Computed values

r2SCAN predicts that an In dangling bond (backed by two P and one O) with Si in place of the In near the interface of Al2O3 on In-terminated InP(001) (0.4 Å into the InP from interface 1, the upper cation-terminated (001) face of InP against Al2O3) (remark: one site in one model; the defect moves or rebonds away from this site; the same calculation in HSE06 missed its lab check) has a defect transition level (+2/+1) above E_V of InP of 0.53 eV.